[r²SCAN+rVV10] (0001)-oriented wurtzite AlN between short-circuited titanium-terminated TiN(111) electrodes, 8 cation planes thick, rock-salt TiN strained to fit the film, abrupt single-domain model, with 1/3 N removed for each outermost cation at its top interface, polarized away from the top interface, planes counted from the interface that the polarization points away from (remark: not checked against measurements): mean cation Bader charge in cation plane 1 = 1.65 e, mean cation Bader charge in cation plane 2 = 2.39 e, mean cation Bader charge in cation plane 3 = 2.40 e, mean cation Bader charge in cation plane 4 = 2.40 e, mean cation Bader charge in cation plane 5 = 2.40 e, mean cation Bader charge in cation plane 6 = 2.40 e